Calculated properties

With RPBE//rev-vdW-DF2, we obtain for the surface reaction AlI₂_ads → AlI_ads + I_ads on single-crystal Mo(321) (remark: a bond is so stretched that an adsorbate may be little more than its pieces; no saddle, as the path falls straight to the products) an E_max(proposed path) − E(adsorbed reactant) of 0.02 eV.

With r2SCAN+rVV10//rev-vdW-DF2, we obtain for c-[CCCCHCHCH]* → CCHCHCHCC* on Ru(101̄5) (remark: the same calculation in rev-vdW-DF2 missed its lab check; no saddle, as the path falls straight to the products) an E_max(proposed path) − E(adsorbed reactant) of 0.52 eV.